DFT results

When TiZrMn$_2$O$_6$ in R3 is calculated with PBEsol, the formation energy per atom is -2.54 eV atom⁻¹.
When WMoO$_5$ in Amm2 is calculated with PBEsol, the formation energy per atom is -2.06 eV atom⁻¹.